DFT results

compound & theory & remark & atomic adsorption energy with respect to the isolated atom (negative means binding) [eV] \\
\hline
Ta adatom on bare NiAl(110) & RPBE & the same calculation in r2SCAN+rVV10 missed its lab check on metal adatoms & -4.536 \\